DFT results

fluorite-type PtGa$_2$ by DFT-r2SCAN => NN Pt–Ga separation 2.57 Å
Bi$_2$CoFeO$_6$ [P4mm, tetragonal] by r²SCAN+U => NN Co–O separation 1.76 Å, NN Fe–O separation 1.81 Å, NN Bi–O separation 2.28 Å
CsK$_2$MnCl$_8$ [P2/m, monoclinic] by r²SCAN+U+rVV10 => NN Mn–Cl separation 2.29 Å, smallest chlorine–chlorine separation d$_{min}$ 2.75 Å, NN K–Cl separation 3.05 Å, NN Cs–Cl separation 3.60 Å
V$_2$FePt$_3$ [Cmmm, orthorhombic] by DFT-r2SCAN => NN V–Pt separation 2.70 Å, NN Fe–Pt separation 2.71 Å
U2N2S [P-3m1] by DFT-r2SCAN => NN U–N separation 2.27 Å, NN U–S separation 2.93 Å
Y5MgAl3 [P63/mcm] by DFT-r2SCAN => NN Y–Al separation 3.02 Å, NN Y–Mg separation 3.22 Å, smallest yttrium–yttrium separation d$_{min}$ 3.26 Å
ZrVW [Imma] by DFT-r2SCAN => NN V–W separation 2.64 Å, smallest tungsten–tungsten separation d$_{min}$ 2.64 Å, NN Zr–W separation 3.09 Å
Sc$_6$Mn$_2$Sn [Immm, orthorhombic] by DFT-r2SCAN => smallest manganese–manganese separation d$_{min}$ 2.27 Å, NN Sc–Mn separation 2.67 Å, NN Sc–Sn separation 3.01 Å